Computed values

crystal, system, functional, result
gas-phase reaction Mg(nacnac)2 → Mg(nacnac) + nacnac, "nacnac: N,N'-dimethyl-2,4-pentanediiminato", PBE0-D3(BJ), reactant Mg-N distance to the leaving group 2.027 Å; total bond order to the leaving ligand (Wiberg-Mayer analysis) 0.37; net charge on the dissociating ligand in the undissociated reactant from Bader analysis -0.86 e; electronic dissociation energy to unrelaxed fragments 498 kJ mol⁻¹
gas-phase reaction MgCp(NEt2) → MgCp + NEt2, -, PBE0-D3(BJ), reactant Mg-N distance to the leaving group 1.910 Å; total bond order to the leaving ligand (Wiberg-Mayer analysis) 0.42; relaxed force constant of the bond that breaks 248 N/m; net charge on the dissociating ligand in the undissociated reactant from Bader analysis -0.85 e; electronic dissociation energy to unrelaxed fragments 287 kJ mol⁻¹